DFT results

[PET-OMAD-S (machine-learned potential)] orthorhombic WIrO₄ (Cmmm): softest optical mode frequency at q = 0 (negative if unstable) = 105.7 cm⁻¹
[DFT (PBEsol)] hexagonal Ge₃C (P6̄m2): softest optical mode frequency at q = 0 (negative if unstable) = 47.60 cm⁻¹
[PET-OMat-S (machine-learned potential)] tetragonal Mn₂PdNi (P4/mmm): softest optical mode frequency at q = 0 (negative if unstable) = 124.3 cm⁻¹
[PET-OMAD-S+D3(BJ) (machine-learned potential)] trigonal Sc₂InAlN₄ (P3m1): softest optical mode frequency at q = 0 (negative if unstable) = 75.95 cm⁻¹
[SevenNet-l3i5 (machine-learned potential)] orthorhombic Fe₂PtPd (Pmmm): softest optical mode frequency at q = 0 (negative if unstable) = 46.79 cm⁻¹
[DFT (PBE)] trigonal CdHgZnS₃ (P3m1): softest optical mode frequency at q = 0 (negative if unstable) = 29.86 cm⁻¹
[DFT (PBE)] CuInTe2 (C2/m): softest optical mode frequency at q = 0 (negative if unstable) = 39.73 cm⁻¹
[PET-OMat-S (machine-learned potential)] monoclinic Pd₂Au₃ (C2/m): softest optical mode frequency at q = 0 (negative if unstable) = 72.06 cm⁻¹
[PET-OMat-S+D3(BJ) (machine-learned potential)] monoclinic W₂MoS₅Se (Cm): softest optical mode frequency at q = 0 (negative if unstable) = 106.3 cm⁻¹
[PET-MAD-S 1.6 (machine-learned potential)] Ga3Al2As4Sb (R3m): softest optical mode frequency at q = 0 (negative if unstable) = 43.60 cm⁻¹
[DFT (PBE)] tetragonal WMoC (I4̄m2): softest optical mode frequency at q = 0 (negative if unstable) = 126.7 cm⁻¹
[DFT (PBEsol)] trigonal CuInSe₂ (P3m1): softest optical mode frequency at q = 0 (negative if unstable) = 31.00 cm⁻¹
[PET-OMat-S (machine-learned potential)] trigonal TiNi₃Al₂ (P3̄m1): softest optical mode frequency at q = 0 (negative if unstable) = 97.20 cm⁻¹
[DFT (PBEsol)] monoclinic Pt₃Pd₂ (C2/m): softest optical mode frequency at q = 0 (negative if unstable) = 106.4 cm⁻¹
[DFT-LDA] monoclinic Sr₃Ca₂O₅ (C2/m): softest optical mode frequency at q = 0 (negative if unstable) = 117.2 cm⁻¹
[EAM (force field)] MgAg2 (Immm) (remark: doubtful: it relaxed to a cell whose proportions differ from the given one's by over 8%): softest optical mode frequency at q = 0 (negative if unstable) = 85.06 cm⁻¹